Simulation summary

When rhombohedral ZnMn3Cr8S16 [R3m, #160] is calculated with HSE06, the computed band gap is 2.1 eV.